tetragonal Ni3Pd in I4/mmm, NSP calculation by DFT (PBEsol) => unit-cell edge length a 3.581 Å, c 14.30 Å, ρ_calc 10.23 g/cm^3, ⟨dNN⟩ 2.527 Å